In2S3 in R-3c, Br substituting for S, 1 in 18; HSE06 (remark: doubtful: it includes the strain energy of another functional's geometry); substitution energy 0.60 eV
ScRh2PtB in P2/m, Ag substituting for Pt, 1 in 6; r2SCAN; substitution energy 2.17 eV
Ti5Si3 in P6_3/mcm, #193, Ti-site Nb (Nb_Ti) (8-fold site), 1 in 20; PBEsol; substitution energy 0.27 eV
Mg6InAl in P4/mmm, #123, Mg-site Mn (Mn_Mg) (next to 4 In and 8 Mg), 1 in 24; BLYP (remark: doubtful: it includes the strain energy of another functional's geometry); substitution energy 0.59 eV
NiCu2Zn3 in P-3m1, #164, Cu-site Pt (Pt_Cu) (site 3 of 3), 1 in 12; r2SCAN+SOC (remark: doubtful); substitution energy -0.85 eV
ScTe in P6_3/mmc, #194, Sc-site Nb (Nb_Sc), 1 in 16; r2SCAN; substitution energy 2.67 eV
CaAu2In in P63/mmc, Sn substituting for In, 1 in 8; PBEsol (remark: doubtful); substitution energy 0.01 eV
YZrAs in P4/nmm, #129, As-site Bi (Bi_As), 1 in 8; r2SCAN+rVV10; substitution energy 1.55 eV
Ge2Sb4S3Te5 in Cm, #8, Ge-site Al (Al_Ge) (site 2 of 2), 1 in 6; rVV10; substitution energy -0.40 eV
CaNi4Ga8 in C2/m, Cd substituting for Ga (site 3 of 4), 1 in 16; MACE-MPA-0 (machine-learned potential); substitution energy 0.75 eV
Ir2CuO6 in P4_2/mnm, #136, O-site F (F_O) (site 1 of 2), 1 in 24; PBEsol; substitution energy -0.47 eV
YZnSn in P6_3/mmc, #194, Y-site Ca (Ca_Y) (next to 6 Zn), 1 in 12; r2SCAN+D3(BJ)-ATM+SOC (remark: doubtful: it includes the strain energy of another functional's geometry); substitution energy 0.46 eV